At the GGA-PBEsol level, CoNi2Al4 (C2/m) shows a density of states within about 0.4 eV of the Fermi energy of 0.284 states/eV per atom.
According to GGA-PBEsol, a (10-10) slab of Mg2Tl (P-62m, hexagonal) (21.1 Å thin film) has a vacuum work function of 3.9 eV.
According to GGA-PBEsol, a (110) slab of Heusler V3Al (4.2 Å thin film) has a vacuum work function of 4.5 eV.
At the HSE level, Pt4PdCu7 (P-3m1, trigonal) shows an elastic tensor component C33 of 280.6 GPa, an elastic tensor component C44 of 52.37 GPa and a Poisson's ratio (Voigt–Reuss–Hill average) of 0.327.
According to SevenNet-0+D3(BJ) (machine-learned potential), Mg2Hg8SeS7Te2 (C2) has a highest Gamma-point phonon wavenumber of the calculated cell of 323.8 cm^-1 and an energy of mixing ΔE_mix (reference states: MgHg4S4Te and MgHg4Se4Te, both in space group I-4m2) of -5.813 meV/atom.
According to HSE, a Sn-on-Fe substitution (SnFe) in Fe2Al3Si (Fd-3m, cubic) (1/8 substitution) has a substitutional energy of 2.7 eV.
At the r²SCAN level, AgCu2BiF8 (I422, tetragonal) shows a unit cell dimension a of 5.547 angstrom and a lattice parameter c of 10.47 angstrom.
According to TM, La3SbO3 (C2/m, monoclinic) (remark: doubtful: it includes the strain energy of another functional's geometry) has a formation energy from the elements of -2.9 eV/atom.
At the HSE level, a (101) slab of Fe2CoB2 (P4/mbm, tetragonal) (5.0 Å thin film) shows a net spin moment of 1.4 μB per atom.
At the GGA-PBEsol level, the (100) surface of Rb2AgVSe4 (Fddd) (5.9 Å film) shows a net spin moment of 0.1 μB per atom.
At the r²SCAN level, a (11-20) film of RuCo2PtAl4 (about 8 Å thick ({110} on the underlying cubic axes), with Ga for the outermost Al) shows a vacuum work function of 4.9 eV.
At the SCAN+rVV10 level, a S-on-O substitution (SO) (next to 2 Mn and 1 W) in Mn2HfWO8 (Cmmm, orthorhombic) (1/16 substitution) (remark: not the ground state) shows a total spin moment per cell of 16 Bohr magnetons and a highest spin magnetic moment among all atomic sites of 3.680 Bohr magnetons.